Simulation summary

Nb2N in P-31m, Sc migration by the vacancy mechanism, on Nb's site, paired with a vacancy of Nb, rich limits set by the pure elements or spontaneous vacancies, ignoring other compounds; optB86b-vdW on r2SCAN geometries (remark: the same calculation in r2SCAN missed its lab check; diffusion in real samples may be far faster); Q with thermal equilibrium vacancies (Nb-rich limit) 6.24 eV; Q with thermal equilibrium vacancies (N-rich limit) 4.67 eV
GaAs, defect pair of substitutional C on the As site and antisite Ga on the As sublattice, charge -1, Cs symmetry, local vibrational mode: the highest of 3; RPBE at r2SCAN's lattice (remark: the structure may be metastable in r2SCAN; may depend on the cell's size and k-points); harmonic vibrational frequency 585 cm^-1
Ti(CH₃CH(CH₃)O)4/SiH₂I₂ thermal ALD process for TiSi₂ on Si-terminated TiSi₂(111) (C54 phase), doses: 10 Pa for 2 s then 100 Pa for 10 s, with 5 s purges; a mean-field microkinetic model on optB88-vdW//rev-vdW-DF2 (worse than guessing on published processes) (remark: this model missed its lab check; the model has no sink for the precursor's carbon, so any that stays limits growth; saturation is unsure, as dense layers rebuild the surface; no growth of TiSi2, with solid SiC favoured; that may be false, as this functional puts deposition too far uphill); net Si loading per cycle at T = 100 °C 0.00 atoms/nm²
gas-phase dissociative ionization e⁻ + InMe(NEt2) → InMe⁺ + NEt2 + 2 e⁻; CCSD(T)//ωB97X-D3(BJ) (remark: not checked against measurements); thermochemical threshold Eth(0 K) 8.51 eV
pristine W(110) surface, reaction NMe2* → MeN=CH2* + H* (ligand's decomposition on a metal; following HNMe2 → NMe2* + H), surface cell area 1.13 nm²; transition-state theory on RPBE//r2SCAN+rVV10; base-10 logarithm of the barrier-crossing rate constant in s⁻¹ at 100 °C 7.0; base-10 logarithm of the barrier-crossing rate constant in s⁻¹ at 200 °C 8.2; base-10 logarithm of the barrier-crossing rate constant in s⁻¹ at 300 °C 9.0; base-10 logarithm of the barrier-crossing rate constant in s⁻¹ at 400 °C 9.6
amorphous In-Ga oxide (In:Ga = 1:5), O atom (bonded to 1 In and 2 Ga at 1.84 to 2.12 Å), defect-free, quenched sample 7; r2SCAN with semicore states (remark: such values missed their lab check; a learned potential made the glass); C_Q(¹⁷O) 3.57 MHz
C-type Y₂O₃, substitutional Bi on the Y site, charge +1, spin 1/2, on the Y site with 6 O at a mean 2.28 Å, about S6 symmetry, nucleus: Y with 6 O at 2.22 to 2.37 Å, 3.55 Å from the atom with the most spin, mean of 6 alike; PBEsol on HSE06 geometries (remark: this charge is never the stable one; the isotropic part lacks core polarization); ⁸⁹Y Fermi contact coupling a_iso 0.31 MHz; A_dip(⁸⁹Y) (A∥ = A_iso + 2A_dip) -0.12 MHz
gaseous AlMe(NEtMe), name: (ethylmethylamido)(methyl)aluminium; binary-encounter-Bethe (BEB) theory on G0W0 levels//ωB97X-D3(BJ) (remark: not checked against measurements); electron kinetic energy at the ionisation cross-section peak (E_peak) 68 eV
bare rutile SnO2(110), O atom (in C5H7O2; bonded to C, and to Sn of the surface; one of 2 alike) of reacted acetylacetone (enol) (split into C5H7O2 (on Sn) and H (on O)), coverage 0.78 per nm²; r2SCAN ΔSCF on r2SCAN+rVV10 geometries (remark: not checked against measurements; other products may be lower); O 1s binding energy shift relative to O bonded to C in gas-phase acetylacetone 0.52 eV; initial-state part of the O 1s shift (relative to O bonded to C in gaseous Hacac) 1.85 eV; O 1s CLS, final-state (screening) term, relative to O bonded to C in gaseous Hacac -1.33 eV
GaSb, defect pair of a Ga vacancy defect and the H interstitial, lowest-energy configuration for each charge state; DFT-r2SCAN (remark: not checked against measurements); lowest principal value of the elastic dipole tensor for q = -2, EF = E_VBM (positive = expansive) -5.0 eV; median eigenvalue of Pij for q = -2 and EF = Ev (positive = lattice expansion) -3.5 eV; largest principal value of the elastic dipole tensor in charge state -2 with the Fermi level at the VBM (positive for lattice expansion) -3.5 eV
bare β-Si3N4(0001), reaction SiH(NMe2)3 → SiH(NMe2)2* + NMe2* (dissociative adsorption), 1.50 nm² surface cell; HSE06-D3(BJ)//r2SCAN+rVV10; computed HOMO–LUMO gap of the thin slab before reaction (including surface states) 3.77 eV; vacuum-aligned highest occupied eigenvalue of the initial slab -6.76 eV; position of the initial slab's lowest empty electronic state relative to E_vac -2.99 eV; computed thin-slab band gap including surface states at the transition state 3.37 eV; computed thin-slab band gap including surface states with the products adsorbed 3.26 eV
Ge substituting for one Si atom at a depth of 5.1 Å in Si/Ti-terminated Ti₅Si₃(0001); rev-vdW-DF2 (remark: this method missed its lab check on pure metals; run without spin, though it may be magnetic); substitutional formation energy E_form (Ge supplied by solid germanium, Si removed to solid silicon) 0.15 eV
gaseous P(NH2)(NHtBu)2⁺, doublet, cation of: aminobis(tert-butylamino)phosphine; ωB97X-D3(BJ); minimum P–N distance between central atom and ligand 1.634 Å; longest P(center)–N(ligand) distance 1.646 Å; smallest ∠(N–P–N) 107 deg; maximum N-P-N angle 109 deg
adsorbate-free Ru(0001), band of the skeletal bend at C bonded to Ni and O (mixed with the skeletal bend at Ni bonded to three C and three Ru; 2 modes per cell) at the reacting site after the step Ni(CO)4 → Ni(CO)3* + CO*, 1.0 nm² supercell; r2SCAN+rVV10 (remark: the product may have lower forms); weight of the assigned motion in the band 53 %
Si₂CN₄ in Aea2, substitutional Ni on the Si site; DD-RSH-CAM (remark: this charge state isn't settled); r_min(Ni–N), charge state q = -1 1.83 Å; off-center distance of the Ni dopant, charge state -1 0.11 Å; r_min(Ni–N), charge state q = -2 1.96 Å; off-center distance of the Ni dopant, charge state -2 0.26 Å
rhombohedral AlLaO₃ in R-3c, substitutional Co on the Al site, M_tot = 3 μ_B at q = -1, M_tot = 2 μ_B at q = -2; DFT-HSE06 (remark: such values missed their lab check); relaxation energy in charge state -1, from the equilibrium geometry of charge state -2 0.97 eV; Huang–Rhys S of the final charge state -1 after a vertical transition at the geometry of charge state -2 24; 1D effective phonon energy ħΩ, charge -1, -1/-2 CCD 32 meV; relaxation energy in charge state -2, from the equilibrium geometry of charge state -1 0.92 eV; Huang–Rhys S of the final charge state -2 after a vertical transition at the geometry of charge state -1 23; 1D effective phonon energy ħΩ, charge -2, -1/-2 CCD 31 meV
added chlorine atom in amorphous Ta₇₅Si₂₅, average over simulation cells; DFT-r2SCAN (remark: not checked against measurements; a most stable site has a host atom moved to another place, and a lower one may have been missed; the glass itself settled at a site, which makes this unsure; a learned potential made the glass); ZPE contribution to the solution energy at the most stable site, referenced to Cl₂ molecules in the gas phase 0.04 eV; zero-point correction to the activation energy of diffusion -0.02 eV
Mo(110)/a-SiO₂/Mo(110) (+1.8 O/nm²), O atom (bonded to 2 Si at 1.62 Å with an angle of 126°; 3.4 Å from the defect's centre; 4.2 Å into the amorphous SiO2 from the electrode's outer plane) at interstitial F (1.7 Å into the amorphous SiO2 from the electrode's outer plane) in a stack; r2SCAN ΔSCF (remark: atoms' shifts narrowly missed their lab check; one small model of the interface; the stack has a lower, rebuilt form; the oxide's binding energies are probably too high); O 1s core-electron binding energy (CEBE) from the Fermi level, with one-line calibration to experiment 532.44 eV
the aqueous cleavage of the Si-H bond of Si(GeH3)3-H (a cluster model of SiGe) by water (helped by NH3), 3 further explicit waters, etchant at 1 mol/L, associative path; r2SCAN-D4/SMD//B3LYP-D4 (remark: this method missed its lab check); free energy of the pre-reaction complex with respect to the isolated reactants at 25 °C 30.6 kJ/mol; Gibbs energy of activation for TS1 measured from the separated reactants (Si-O formation and H transfer, 25 °C) 77.7 kJ/mol; G(adduct intermediate) − G(separated reactants) at 25 °C 61.2 kJ/mol; G(TS2) − G(separated reactants) for the Si–H bond-breaking and H-transfer step at 25 °C 89.7 kJ/mol; Gibbs free energy of the product complex relative to the separated reactants at 25 °C -36.8 kJ/mol
3C-SiC in F-43m, defect pair of substitutional Se on the Si site and a Si vacancy defect, in the energetically most favorable arrangement on its migration route; DD-r2SCAN (remark: not checked against measurements); lowest principal value of the elastic dipole tensor for q = +1, EF = E_VBM (positive = expansive) -27.7 eV; median eigenvalue of Pij for q = +1 and EF = Ev (positive = lattice expansion) -1.4 eV; largest principal value of the elastic dipole tensor in charge state +1 with the Fermi level at the VBM (positive for lattice expansion) 5.4 eV
alpha-quartz SiO2 in P3221, Hf on Si's site next to N on O's site, charge +2, spin 1/2, about C1 symmetry, nucleus: Si with 4 O at 1.58 to 1.74 Å, 2.74 Å from the atom with the most spin; DFT-HSE06 (remark: the isotropic part lacks core polarization); smallest-magnitude principal value of the ²⁹Si hyperfine tensor 4.05 MHz; ²⁹Si principal hyperfine coupling constant (intermediate in magnitude) 7.31 MHz; largest-magnitude principal value of the ²⁹Si hyperfine tensor 7.44 MHz
hexagonal La₂O₃ in P-3m1, defect pair of substitutional Si on the La site and an O vacancy defect, Q = +3, at O sites with 4, 6 and 4 nearest neighbours, C1 point symmetry; PBEsol at r2SCAN's lattice; ⟨d(Si–O)⟩ over 4 O neighbors of the defect Si 1.679 Å
amorphous In-Ga-Zn oxide (In:Ga:Zn = 2:1:3), O atom (neighbours In at 2.03 Å (which has 6 O), In at 2.19 Å (6 O), In at 2.20 Å (6 O), In at 2.35 Å (5 O)), defect-free, quenched sample 2, 1 eV broadening, energy scale calibrated to ZnO's measured peak; r2SCAN with a full core hole (remark: such values missed their lab check; a learned potential made the glass); O K-edge XANES onset energy at σ = 0.25 Mb 531.70 eV; O K-edge absorption centroid position in the 528–548 eV window 538.31 eV; 1st peak energy in O K-XANES (of 3 peaks) 533.2 eV; O K-edge absorption peak energy (2nd of 3 peaks) 536.8 eV; energy position of peak 3 of 3 in the O K-edge absorption spectrum 540.2 eV
AlH3(N(CH3)3) adsorbed on Al/Rh-terminated RhAl(110) precovered with 5.9 Cl per nm², 1.01 nm² cell; rev-vdW-DF2 (remark: the layer rearranges into a higher form than its reference, and a lower one may exist); q_Bader(ads) 0.62 e; work-function difference between the surface with and without the adsorbate -1.63 eV; highest harmonic vibrational frequency of the adsorbate 3049 cm^-1